Crystal; Symmetry; Method; Average volume per atom [Å3/atom]
Li4FeAuCl8; Cmmm; r2SCAN+U; 20.7